When rock-salt CaSe (space group Fm-3m) is calculated with r2SCAN meta-GGA, the net magnetic moment is 0.00 μB per atom.
When Pb₂PdZr₆ (space group P6̄2m, no. 189) is calculated with r2SCAN meta-GGA, the formation energy is -0.38 eV per atom.
We ran r2SCAN meta-GGA on Al₄ZnCu₁₅ (space group P4/mmm, no. 123) and found that its shear modulus is 48 GPa and its Young's modulus is 131 GPa.
We ran vdW-DF3-opt2 on TaTeS (space group P2₁/m, no. 11) and found that its volume is 22.8 Å³ per atom.